Computed values

formula	symmetry	case	theory	calculated E$_{gap}$ [eV]
Mg$_6$CdS$_7$	R3m	-	DFT-PBEsol	2.28
AgIrTi$_4$	P4/mmm	4 GPa	DFT-HSE06	0.00
In$_2$YLa$_3$Se$_3$S$_3$	Cm	-	DFT-HSE06	0.00
Al$_5$SbAs$_4$	Immm	-	DFT-HSE06	0.00